Rh (space group Fm-3m), isolated [100] wire in vacuum, 0.43 nm in diameter,, 4 atoms per unit cell
functional: PBEsol on rescaled r2SCAN geometries
remark: this method missed its lab check on elements' work functions
work function: 4.16 eV

Si0.5Ge0.5(100)-(2×1) with the single dangling bond of every dimer atom passivated by H, band of the bend of SiH bonded to three Ge (mixed with the bend of SiH bonded to two Ge and Si; 2 modes per cell) at the reacting site before the step Si-H* + Hf(NMe2)4 → Si-Hf(NMe2)3* + HNMe2, slab model with a cell area of 1.2 nm²
functional: PBEsol
remark: not checked against measurements; one random arrangement of the alloy
infrared intensity (per cell, field normal to the surface): 0.0 km/mol

SiH2(NMe2)2 adsorbed on bare Ge(100), with buckled dimers (p(2×2)), 0.78 intact molecules per nm²
functional: RPBE-D3//r2SCAN+rVV10
remark: the same calculation in r2SCAN+rVV10 missed its lab check
adsorption energy (negative if bound): -0.96 eV

HF attack on Si(OH)3-OH in water with cleavage of the Si-O bond, no further explicit waters, etchant at 1 mol/L, an alternative to the lowest path found, associative path
functional: DLPNO-CCSD(T)/CBS//B3LYP-D4 plus ωB97M-V/SMD solvation
remark: this method missed its lab check
Gibbs energy barrier at 25 °C (largest rise from the reactants or any minimum reached first): 106.6 kJ/mol

gaseous Nb(SH)2⁺, triplet, cation of: bis(sulfanyl)niobium
functional: r2SCAN-D4//ωB97X-D3(BJ)
remark: the singlet is spin-contaminated, so the true gap is probably about twice this
electronic energy of the singlet relative to the triplet: 0.28 eV

a vacancy of Se in free-standing monolayer 1T-HfSe2
functional: rev-vdW-DF2
remark: a shallow level, mostly set by the cell's size; depends on the cell's size; such values missed their lab check
transition level above valence band (+2/+1): 0.09 eV
transition level below conduction band (+2/+1): 0.48 eV
transition level relative to the vacuum level (+2/+1): -5.61 eV
transition level above valence band (+1/0): 0.38 eV
transition level below conduction band (+1/0): 0.18 eV
transition level relative to the vacuum level (+1/0): -5.31 eV

complex formed by MoOCl4 and Si(OH)(OSiH3)3 before they react in the gas phase to yield Mo(OSi(OSiH3)3)(OH)Cl4, singlet; second reactant: a molecular model of a lone silanol; surface modeled: silica
functional: ωB97M-V//ωB97X-D3(BJ)
remark: not checked against measurements
enthalpy at 298 K relative to the separated reactants: -71.0 kJ/mol

amorphous In-Zn mixed oxide with a molar In-to-Zn ratio of 1:2, O atom (bonded to 2 In and 2 Zn; 2.83 Å from the defect) at interstitial H (charge +1; as a hydroxyl; nearest metals Zn at 2.5 Å, Zn at 2.6 Å, In at 2.6 Å, In at 2.6 Å and Zn at 2.8 Å)
functional: HSE06 on r2SCAN geometries
remark: such values missed their lab check; a learned potential made the glass
quadrupole coupling C_Q of ¹⁷O: 1.72 MHz

bare Ag(111), ordered monolayer of the thiol C4H10S (R-SH → RS* + ½ H2, R = butyl)
functional: BEEF-vdW on rev-vdW-DF2 geometries
remark: this kind of calculation missed its lab check; without the metal adatoms that real thiolates bind
packing density with the lowest energy per molecule (out of 3.97, 4.63 and 5.56): 3.97 molecules/nm²

W, B_{i} diffusion, path: the lowest for long-range travel
functional: RPBE
remark: the same calculation in PBEsol missed its lab check
lowest principal value of the saddle's elastic dipole less the ground state's orientation average (positive if it expands the crystal): -11.1 eV
middle principal value of the saddle's elastic dipole less the ground state's orientation average (positive if it expands the crystal): 8.4 eV
highest principal value of the saddle's elastic dipole less the ground state's orientation average (positive if it expands the crystal): 8.4 eV

HfZrO4 (space group Pc), In_{i} diffusion, an ordered alloy, path: the lowest for long-range travel along one line, charge +1
functional: r2SCAN
remark: a rival form or path lies close; it may have changed its form; not checked against measurements
migration barrier at +2% biaxial strain in the (001) plane: 1.382 eV

(11-20)-plane 180° domain wall of wz-MgTe, {11-20} inversion domain boundary, biaxially strained by -3% in the plane normal to [0001]
functional: r2SCAN+rVV10
mean bond length of Mg (inside a domain): 2.759 Å
mean bond length of Mg (at the wall): 2.753 Å
mean bond length of Mg (at the moving wall's transition state): 2.744 Å

wurtzite Al0.75Sc0.25N(0001) capacitor with short-circuited Mo(110) electrodes, 8 cation planes thick, ordered alloy with zigzag chains of the rarer cation, bcc Mo strained to fit the film, abrupt single-domain model, planes counted from the interface that the polarization points away from
functional: r2SCAN+rVV10
remark: not checked against measurements; the electrode is strained by up to 6.3%
mean cation Bader charge in cation plane 1: 2.23 e
mean cation Bader charge in cation plane 2: 2.26 e
mean cation Bader charge in cation plane 3: 2.26 e
mean cation Bader charge in cation plane 4: 2.26 e
mean cation Bader charge in cation plane 5: 2.26 e
mean cation Bader charge in cation plane 6: 2.26 e

the reaction HCl* → Cl* + H* on Si-terminated tetragonal MoSi2(112) precovered with 9.7 F per nm², 1.24 nm² cell
functional: harmonic transition-state theory on RPBE//rev-vdW-DF2
remark: the surface itself rearranges; may include a further rebuilding of the surface; any barrier to entering the layer is left out
log10 of the reaction probability per collision from the gas (300 °C, if the layer doesn't block it): -9.5

3C-SiC (space group F-43m), B on C's site, 3C polytype, charge 0, spin 1/2, about C1 symmetry, nucleus: Si with 3 C at 1.87 to 1.88 Å and 1 B at 2.02 Å, 2.02 Å from the atom with the most spin
functional: PBEsol on HSE06 geometries
net spin on the atom (in its Voronoi cell): 0.093 electrons

3-layer stack of MoSi2N4 in AbBcBbA BcCaCcB CaAbAaC stacking, stacking listed bottom to top, anions in uppercase
functional: optB86b-vdW
remark: not checked against measurements
spacing between the facing atomic planes of layers 1 and 2 (from the bottom): 2.987 Å
spacing between the facing atomic planes of layers 2 and 3 (from the bottom): 2.987 Å

vacant O site near the boundary between non-crystalline HfO2 and non-crystalline InGaZnO4, at a depth of 0.1 Å in amorphous InGaZnO4 from interface 2, with 2 Hf, 1 In and 1 Zn nearest neighbors
functional: TASK
remark: one site in one model; one charge is only metastable; the glass itself may hold the carrier; a nearby site is lower; a lower state of another sort isn't counted; a lower structure may be missing; the same calculation in HSE06 missed its lab check
transition level above valence band of amorphous InGaZnO4 (+2/0): 3.12 eV

amorphous Ga-Zn mixed oxide with a molar Ga-to-Zn ratio of 5:1, Ga atom (bonded to 4 O; to 5 O without the defect; 2.84 Å from the defect) at an O vacancy (charge +2; the missing O was bonded to 3 Ga; nearest metals Ga at 2.3 Å, Ga at 2.3 Å, Ga at 2.6 Å, Ga at 2.8 Å and Ga at 3.5 Å)
functional: r2SCAN
remark: not checked against measurements; a learned potential made the glass; without the cell's charged background, about 0.2 eV higher per unit of positive charge; with the core hole its sign may differ
initial-state Ga 1s binding-energy shift (relative to its element's mean in the defect-free film): 0.20 eV
initial-state Ga 1s binding-energy shift (relative to the same atom without the defect): 0.14 eV

gas-phase dissociation Se(NH2)(NEtMe)⁻ (in loosely held pieces) → Se(NEtMe) + NH2⁻
functional: ωB97M-V//ωB97X-D3(BJ)
remark: not checked against measurements; the ion is at best metastable
dissociation energy at 0 K: 1.43 eV

underdense amorphous InGaZnO4 of density 5.53 g/cm³, Zn atom (with a share of the trapped electrons; neighbours O at 1.97, 1.98 and 2.10 Å; nearest metal Ga at 2.34 Å; 3.58 Å from the defect) at interstitial H (charge -1; as a hydroxyl; nearest metals In at 2.5 Å, Ga at 2.6 Å, In at 2.8 Å, In at 2.8 Å and Zn at 2.9 Å)
functional: r2SCAN
remark: not checked against measurements; a learned potential made the glass; it may ionize in a larger cell; metals trap two of the electrons, and in HSE06 such forms are almost never as stable as charge +1; without the cell's charged background, about 0.2 eV higher per unit of positive charge; with the core hole its sign may differ
initial-state Zn 1s binding-energy shift (relative to its element's mean in the defect-free film): 0.45 eV
initial-state Zn 1s binding-energy shift (relative to the same atom without the defect): 0.31 eV

wurtzite AlN with 33.3% Sc on the cation sublattice, (0001) epitaxial film, +2% biaxial strain, alloy modeled by one Al32Sc16N48 SQS
functional: HSE06 on r2SCAN+rVV10 geometries
remark: this method missed its lab check
computed band gap (counting any defect levels): 4.0 eV

model SiOCH: methylated a-SiO2, 2.8 Si-CH3 nm⁻², 1.4 OH nm⁻², reaction Ru(tmm)(CO)3 → Ru(tmm)(CO)2* + CO (Ru(tmm)(CO)3 = tricarbonyl(trimethylenemethane)ruthenium) at a full inhibitor layer of bis(dimethylamino)dimethylsilane (bound by SiMe2(NMe2)2 + H* → SiC4H12N* + C2H7N; 0.7 per nm²), 1.45 nm² periodic slab, gas held at 10 Pa
functional: transition-state theory on r2SCAN+rVV10
remark: not checked against measurements; from a constrained structure, not a true saddle; one patch of a glass that a learned potential made; the constraint may raise the top; the slab may have a lower form; with estimated vibrations
log10 of the prefactor of the reaction from the adsorbed state in s⁻¹ (250 °C): 13.1
log10 of the rate constant of the reaction from the adsorbed state in s⁻¹ (250 °C): -12.9

CHCHCH2O adsorbed on the Co (0001) facet
functional: optB88-vdW//rev-vdW-DF2
remark: the same calculation in rev-vdW-DF2 missed its lab check
formation energy (against CH4(g), H2O(g) and H2(g)): 2.97 eV

reaction acac* + HI* → Hacac* + I* on Ni(111), Hacac: acetylacetone (enol), acac: acetylacetonate
functional: RPBE//rev-vdW-DF2
activation barrier from the separately adsorbed reactants: 0.13 eV